When L1₁-ordered PtCu is calculated with r²SCAN, the density of states within about 0.4 eV of the Fermi energy is 0.472 states/eV per atom. We ran SCAN on tetragonal YZn2AlGa (P4/nmm, tetragonal) (1 + 1 superlattice) and found that its density of states within about 0.4 eV of the Fermi energy is 0.257 states/eV per atom. When tetragonal YNi2Si2 (P4/nmm, tetragonal) is calculated with r²SCAN, the density of states within about 0.4 eV of the Fermi energy is 0.488 states/eV per atom. We ran GGA-PBEsol on SrZrAs2 (P63/mmc) and found that its density of states within about 0.4 eV of the Fermi energy is 0.217 states/eV per atom. When monoclinic CaAu2Sn2 (C2/m, monoclinic) is calculated with HSE12s, the density of states within about 0.4 eV of the Fermi energy is 0.310 states/eV per atom. When Pd2B (Pnnm) is calculated with GGA-PBEsol, the density of states within about 0.4 eV of the Fermi energy is 0.265 states/eV per atom, the G_VRH is 49.72 GPa, the Young's modulus E in the Hill approximation is 137.8 GPa, the Poisson's ratio (Voigt–Reuss–Hill average) is 0.385, the longitudinal sound velocity v_l (polycrystalline) is 5.169 km s⁻¹ and the isotropic aggregate V_S is 2.232 km s⁻¹. We ran r²SCAN on orthorhombic Sr2LiAgIn4Sn2 (Amm2, orthorhombic) (1 + 1 superlattice) and found that its density of states within about 0.4 eV of the Fermi energy is 0.216 states/eV per atom. We ran LDA on monoclinic MnAlB (C2/m, monoclinic) and found that its density of states within about 0.4 eV of the Fermi energy is 0.354 states/eV per atom. We ran r²SCAN on monoclinic Nb2NiPt (P2/m, monoclinic) (4 + 4 superlattice) and found that its density of states within about 0.4 eV of the Fermi energy is 0.866 states/eV per atom. We ran GGA-PBEsol on orthorhombic LaCoNi (Imma, orthorhombic) and found that its density of states within about 0.4 eV of the Fermi energy is 0.914 states/eV per atom, its spin polarization ratio near the Fermi energy is -15.53 % and its largest atomic spin magnetic moment is 0.367 μB. When rhombohedral NbTaCo3Ag (R3m, rhombohedral) is calculated with r²SCAN, the density of states within about 0.4 eV of the Fermi energy is 1.336 states/eV per atom. We ran r²SCAN on tetragonal ordered Sr0.5Ca0.5GeN (P4mm, tetragonal) (1 + 1 superlattice) and found that its density of states within about 0.4 eV of the Fermi energy is 0.172 states/eV per atom, its G_VRH is 44.14 GPa, its Young's modulus E in the Hill approximation is 111.5 GPa, its Poisson's ratio (Voigt–Reuss–Hill average) is 0.263, its longitudinal sound velocity v_l (polycrystalline) is 5.335 km s⁻¹ and its isotropic aggregate V_S is 3.025 km s⁻¹.